triclinic C17H15BF2N2O2 (No. 2) by r2SCAN+rVV10 shifted to the HSE06 gap -> refractive index at long wavelengths 2.04, electronic permittivity 4.15, refractive index at 589 nm 2.52, birefringence at long wavelengths 1.114, birefringence at 589 nm 2.066, onset of direct absorption at 1 per μm 2.53 eV